Computed values

With r2SCAN+rVV10, we obtain for ScHf3Se8 in C2/m a cell volume per atom of 25 Å³ per atom. Calculations on a random alloy of Ta0.5Nb0.5Si2 in P6222 with DFT-r2SCAN yield a cell volume per atom of 14 Å³ per atom.